Sc6B2TlSn (Fm-3m) / PBEsol (remark: doubtful: differences from other cells or methods may come from unequal k-meshes, smearings or other settings) / highest zone-centre vibration of the computed cell: 550.9 cm⁻¹
MgSnZn6O8 (Cm) / MACE-MPA-0 (machine-learned potential) / highest zone-centre vibration of the computed cell: 522.4 cm⁻¹
TaVNb2Se10 (Pm) / PET-MAD-S 1.6 (machine-learned potential) / highest zone-centre vibration of the computed cell: 400.3 cm⁻¹
ordered SiSe0.25S1.75, isolated sheet / PBE / highest zone-centre vibration of the computed cell: 597.0 cm⁻¹ / energy of mixing from SiS2 and SiSe2 as such sheets: 2.239 meV/atom
ordered CdTe0.25Se0.75 (P-43m) / PET-OMat-S+D3(BJ) (machine-learned potential) / highest zone-centre vibration of the computed cell: 177.5 cm⁻¹ / energy of mixing from CdTe and CdSe in the F-43m structure: 8.935 meV/atom
ordered Si0.25Ge0.75 (Imm2) / Tersoff (force field) / highest zone-centre vibration of the computed cell: 428.9 cm⁻¹ / energy of mixing from Ge and Si in the P63/mmc structure: 5.359 meV/atom
ordered Si1.5Ge1.5N4 (Pm) / r²SCAN / highest zone-centre vibration of the computed cell: 1020 cm⁻¹
HfSnO4 (I4_1/a) / MACE-MPA-0+D3(BJ) (machine-learned potential) / highest zone-centre vibration of the computed cell: 713.9 cm⁻¹
AlN (Fm-3m) / PBEsol / highest zone-centre vibration of the computed cell: 713.4 cm⁻¹
3C-SiC (F-43m) / PET-MAD-S 1.6 (machine-learned potential) / highest zone-centre vibration of the computed cell: 805.4 cm⁻¹ / energy of mixing from C and Si in the Fd-3m structure: -344.3 meV/atom
ordered Hf0.5Zr0.25Ti0.25O2 (I-42m) / PBE / highest zone-centre vibration of the computed cell: 722.5 cm⁻¹
ordered Mg0.75Cd0.25S (Pm-3m) / LDA / highest zone-centre vibration of the computed cell: 296.9 cm⁻¹ / energy of mixing from CdS and MgS in the Fm-3m structure: 16.07 meV/atom
ordered Zn0.5Cd0.5Te (P-4m2) / PBEsol / highest zone-centre vibration of the computed cell: 169.5 cm⁻¹ / energy of mixing from CdTe and ZnTe in the F-43m structure: 10.83 meV/atom
Ba2PbZr2TiO9 (P3m1) / PBE / highest zone-centre vibration of the computed cell: 774.4 cm⁻¹
chalcopyrite zinc germanium arsenide / PBE / highest zone-centre vibration of the computed cell: 256.6 cm⁻¹
Sc3BTl (Pm-3m) / r²SCAN (remark: doubtful: differences from other cells or methods may come from unequal k-meshes, smearings or other settings) / highest zone-centre vibration of the computed cell: 524.2 cm⁻¹
AlPb3 (Pm-3m) / PET-MAD-S 1.6 (machine-learned potential) / highest zone-centre vibration of the computed cell: 72.79 cm⁻¹
Ga2Al2As3P (Fmm2) / GFN1-xTB (tight binding) / highest zone-centre vibration of the computed cell: 382.1 cm⁻¹ / energy of mixing from GaAlP2 and GaAlAs2 in the P-4m2 structure: -18.52 meV/atom
rock-salt YSe (Fm-3m) / r²SCAN / highest zone-centre vibration of the computed cell: 207.5 cm⁻¹
KH2OCl3 (Pc) / MACE-MPA-0 (machine-learned potential) / highest zone-centre vibration of the computed cell: 3552 cm⁻¹
ordered CsIn0.5Al0.5Br2Cl (I4/mmm) / SevenNet-0+D3(BJ) (machine-learned potential) / highest zone-centre vibration of the computed cell: 390.9 cm⁻¹
ordered K5AuAs1.5P0.5 (P3m1) / PET-OMAD-S (machine-learned potential) / highest zone-centre vibration of the computed cell: 320.7 cm⁻¹ / energy of mixing from K5AuAs2 and K5AuP2 in the P63/mmc structure: 0.140 meV/atom
B2NAs (P3m1) / GFN1-xTB (tight binding) / highest zone-centre vibration of the computed cell: 918.4 cm⁻¹
HfSnSi2O8 (Fmm2) / SevenNet-0 (machine-learned potential) / highest zone-centre vibration of the computed cell: 1081 cm⁻¹